First-principles data

Sr2Zn3 [Cmce] by r2SCAN → formation enthalpy -0.20 eV/atom
MnTe2 [Cmcm], neutral Te interstitial, 24-atom cell, Mn-rich by HSE06 (remark: doubtful: it includes the strain energy of another functional's geometry) → formation energy 3.14 eV
TlGeSbBr6 [P312], neutral O_i defect, 27-atom cell, μi = μi(pure element) by LDA (remark: doubtful: it includes the strain energy of another functional's geometry) → formation energy 1.92 eV
RhAl3 [P4_2/mnm], Ge_Al defect (2-fold site), 1 of 24 replaced by r2SCAN (remark: doubtful) → energy of substitution 1.02 eV
NbSnTe3Se [Pm] by HSE06 → calculated bandgap energy 0.00 eV
Au2Ag3 [Fdd2] by EAM (force field) (remark: without LO-TO splitting) → highest optical phonon frequency at Γ 174 cm^-1
Ti4SiC2S(11-20) slab [P-6m2], film thickness 6.2 Å by PBEsol → vacuum work function 3.37 eV
Sc4TiO4Se4 [C2/m] by MACE-MPA-0 (machine-learned potential) → formation enthalpy -2.56 eV/atom